DFT results

transition state in the aqueous oxidation of the In-Sb bond of InCl2(H2O)-SbH2 (a cluster model of InSb) by Br2, 3 further explicit waters, etchant at 1 mol/L, one-step oxidation; at this point: In-Br forms, Sb-Br forms, In-Sb breaks and Br-Br breaks by B3LYP-D4/C-PCM -> length of the In–Sb bond to the leaving group 2.832 Å, magnitude of the unstable-mode frequency 58 1/cm, r(In–Br, forming) 5.312 Å, ∠(incoming group···central atom–leaving group) 87 degrees